We ran PBE on Ge<sub>4</sub>Ni<sub>2</sub>PdPt in Pm (-1% biaxial strain in the (001) plane) and found that its average DOS within approximately ±0.2 eV of the Fermi level is 0.318 states/eV per atom, its strain energy is 1.989 meV/atom and its half-trace of the in-plane stress tensor (compression negative) is -2.025 GPa.

We ran PBE on BGaSbTi<sub>6</sub> in P-6 (+1% uniaxial strain along [0001], other dimensions held) and found that its average DOS within approximately ±0.2 eV of the Fermi level is 0.692 states/eV per atom, its strain energy is 0.481 meV/atom and its σ<sub>uniaxial</sub> (tensile > 0) is 1.939 GPa.

We ran r²SCAN on TiNiSi4 in Amm2 (at 2 GPa) and found that its average DOS within approximately ±0.2 eV of the Fermi level is 0.509 states/eV per atom.

When MoNbW in P3m1 is calculated with WC, the average DOS within approximately ±0.2 eV of the Fermi level is 0.482 states/eV per atom and the mean carrier speed at the Fermi energy is 8.081 10⁵ m/s.

When Ag2AuSn in Pmmn is calculated with PBE, the average DOS within approximately ±0.2 eV of the Fermi level is 0.291 states/eV per atom.

When ordered Zr<sub>0.5</sub>Ti<sub>0.5</sub>Si in Pmmm is calculated with r²SCAN, the average DOS within approximately ±0.2 eV of the Fermi level is 0.465 states/eV per atom and the mean carrier speed at the Fermi energy is 4.779 10⁵ m/s.

We ran r²SCAN on Cu<sub>4</sub>Nb<sub>2</sub>TaTi in P4mm (at 4 GPa) and found that its average DOS within approximately ±0.2 eV of the Fermi level is 0.699 states/eV per atom.

When TiVO4 in I-4m2 (started as I-4m2) is calculated with WC, the average DOS within approximately ±0.2 eV of the Fermi level is 0.526 states/eV per atom, the spin polarization near the Fermi level is 95.74 % and the largest local spin magnetic moment μ<sub>spin</sub> is 0.946 μB.

We ran PBEsol on Al3CuS3Te2 in P-62m and found that its average DOS within approximately ±0.2 eV of the Fermi level is 0.250 states/eV per atom.

We ran LDA on VSnTiSe6 in P3m1 and found that its average DOS within approximately ±0.2 eV of the Fermi level is 0.403 states/eV per atom, its spin polarization near the Fermi level is 42.85 % and its largest local spin magnetic moment μ<sub>spin</sub> is 1.131 μB.

When CoNi<sub>2</sub>Si<sub>6</sub> in P-3m1 (+2.4% uniaxial strain along [0001], other dimensions held) is calculated with PBEsol, the average DOS within approximately ±0.2 eV of the Fermi level is 0.201 states/eV per atom and the σ<sub>uniaxial</sub> (tensile > 0) is 6.670 GPa.

When CSi<sub>3</sub> in P3m1 is calculated with PBEsol, the average DOS within approximately ±0.2 eV of the Fermi level is 0.250 states/eV per atom and the mean carrier speed at the Fermi energy is 5.722 10⁵ m/s.

When ordered Mo<sub>0.5</sub>W<sub>0.5</sub>N in P-6m2 (+2% biaxial strain in the (0001) plane) is calculated with PBE, the average DOS within approximately ±0.2 eV of the Fermi level is 0.544 states/eV per atom.

When C<sub>2</sub>CoIrLu<sub>2</sub> in Pmmm is calculated with PBEsol, the average DOS within approximately ±0.2 eV of the Fermi level is 0.493 states/eV per atom.

We ran rVV10 on HfV in P-6m2 and found that its average DOS within approximately ±0.2 eV of the Fermi level is 1.476 states/eV per atom, its mean carrier speed at the Fermi energy is 2.250 10⁵ m/s, its spin polarization near the Fermi level is 50.28 % and its largest local spin magnetic moment μ<sub>spin</sub> is 1.006 μB.

When AlAsGaN in Pmm2 (-3% uniaxial strain along [001]) is calculated with PBE, the average DOS within approximately ±0.2 eV of the Fermi level is 0.115 states/eV per atom.

When TaN in P-62m is calculated with PBEsol, the average DOS within approximately ±0.2 eV of the Fermi level is 0.096 states/eV per atom.

When LuYAu6 in R-3m is calculated with PBEsol, the average DOS within approximately ±0.2 eV of the Fermi level is 0.415 states/eV per atom.

When CrNW in P4/nmm is calculated with RPBE, the average DOS within approximately ±0.2 eV of the Fermi level is 0.516 states/eV per atom.

We ran PBE on Ca2In3As3 in P4mm and found that its average DOS within approximately ±0.2 eV of the Fermi level is 0.281 states/eV per atom.

When NbSi<sub>4</sub>TaV<sub>2</sub> in Pmmm (at 8 GPa) is calculated with WC, the average DOS within approximately ±0.2 eV of the Fermi level is 0.579 states/eV per atom.

When trigonal GeTa2C2Sn in No. 156 is calculated with LAK, the average DOS within approximately ±0.2 eV of the Fermi level is 0.467 states/eV per atom.

When ZrMo3C2N2 in P-3m1 (+3% biaxial strain in the (11-20) plane) is calculated with PBEsol, the average DOS within approximately ±0.2 eV of the Fermi level is 0.353 states/eV per atom, the strain energy is 36.48 meV/atom and the half-trace of the in-plane stress tensor (compression negative) is 17.95 GPa.

We ran LDA (VWN) on TiVS3Se in P3m1 (on the lattice of TiMoS3Se) and found that its average DOS within approximately ±0.2 eV of the Fermi level is 0.631 states/eV per atom, its spin polarization near the Fermi level is -14.94 % and its largest local spin magnetic moment μ<sub>spin</sub> is 0.304 μB.